Calculated properties

At the r²SCAN with HSE06 band edges level, Re replacing Al (Re_Al) in zinc-blende AlAs (space group #216) (under the most favourable growth conditions for the dopant, Δμ_Re = 0 eV and Δμ_Al = -1.09 eV relative to the elemental phases) (remark: not checked against measurements) shows a defect formation energy at the valence band maximum (q = +2) of 1.69 eV, a defect formation energy at the valence band maximum (q = +1) of 2.05 eV, a defect formation energy at the valence band maximum (q = 0) of 2.89 eV, a defect formation energy at the valence band maximum (q = -1) of 4.92 eV, a defect formation energy at the valence band maximum (q = -2) of 7.59 eV and an energy of defect formation with the Fermi level at the gap centre of 2.89 eV.

According to r²SCAN with HSE06 band edges, Ar in an interstitial position (Ar_i) in luzonite-type Ga0.75Al0.25As (atomically ordered alloy, growth limit most favourable to defect formation, argon chemical potential of 0 eV measured from the element) (remark: a lower state may be missing; not checked against measurements) has a defect formation energy at the valence band maximum (q = +1) of 4.82 eV, a defect formation energy at the valence band maximum (q = 0) of 4.72 eV and an energy of defect formation with the Fermi level at the gap centre of 4.72 eV.

At the r²SCAN+rVV10 with HSE06 band edges level, Er on Mg's site in Mg3CdTe4 (space group P-43m) (an ordered alloy, with chemical potentials relative to the elements of 0 eV for Er and 0 eV for Mg) (remark: the guest's 4f shell is frozen; not checked against measurements) shows a defect formation energy at the valence band maximum (q = +1) of -1.95 eV, a defect formation energy at the valence band maximum (q = -1) of 3.05 eV, a defect formation energy at the valence band maximum (q = -2) of 6.41 eV, a defect formation energy at the valence band maximum (q = -3) of 9.24 eV and an energy of defect formation with the Fermi level at the gap centre of -0.57 eV.

At the r²SCAN with HSE06 band edges level, Bi on La's site in rhombohedral LaAlO3 (space group R-3c) (in the growth that favours it most, with chemical potentials relative to the elements of -1.56 eV for Bi and -8.03 eV for La) (remark: not checked against measurements) shows a defect formation energy at the valence band maximum (q = 0) of 0.48 eV, a defect formation energy at the valence band maximum (q = -1) of 5.53 eV, a defect formation energy at the valence band maximum (q = -2) of 10.68 eV and an energy of defect formation with the Fermi level at the gap centre of 0.48 eV.

At the r²SCAN with HSE06 band edges level, Ag replacing Zr (Ag_Zr) in orthorhombic PbZrO3 (under the most favourable growth conditions for the dopant, Δμ_Ag = 0 eV and Δμ_Zr = -9.04 eV relative to the elemental phases) (remark: not checked against measurements) shows a defect formation energy at the valence band maximum (q = +1) of 2.96 eV, a defect formation energy at the valence band maximum (q = 0) of 3.38 eV, a defect formation energy at the valence band maximum (q = -1) of 4.08 eV, a defect formation energy at the valence band maximum (q = -2) of 5.11 eV, a defect formation energy at the valence band maximum (q = -3) of 6.43 eV and a defect formation energy at the valence band maximum (q = -4) of 10.36 eV.

According to HSE06, Br on O's site in cubic Sc2O3 (space group Ia-3) (with the pure elements as reservoirs) (remark: an unsure finite-size correction; not checked against measurements) has a defect formation energy at the valence band maximum (q = +5) of 0.01 eV.

According to r²SCAN with HSE06 band edges, Li in an interstitial position (Li_i) in FeSi-type RuSi (space group #198) (under the most favourable growth conditions for the dopant, Δμ_Li = -0.33 eV relative to the elemental phase) (remark: an unsure finite-size correction; a lower state may be missing; not checked against measurements) has a defect formation energy at the valence band maximum (q = +1) of 2.54 eV, a defect formation energy at the valence band maximum (q = 0) of 3.19 eV and an energy of defect formation with the Fermi level at the gap centre of 2.91 eV.

According to r²SCAN with HSE06 band edges, C on S's site in zinc-blende ZnS (space group F-43m) (in the growth that favours it most, with chemical potentials relative to the elements of 0 eV for C and -1.97 eV for S) (remark: an unsure finite-size correction; not checked against measurements) has a defect formation energy at the valence band maximum (q = +4) of 3.12 eV.